{"compound": "bare amorphous InGaZnO4", "system": "surface Ga atom (bonded to 4 O, and to O of the adsorbate; 2.2 Å below the adsorbate-free surface's top heavy atom) beside intact adsorbed RuO4, coverage 0.86 per nm²", "method": "r2SCAN ΔSCF on r2SCAN+rVV10 geometries", "remark": "its lab check passed, but had no case like this; one small patch, and a learned potential made the glass; its calibration, in a metal, may not carry over", "core-level Ga 2p3/2 binding energy (from the vacuum level of the adsorbate-free surface, calibrated to one measured line) [eV]": 1123.59}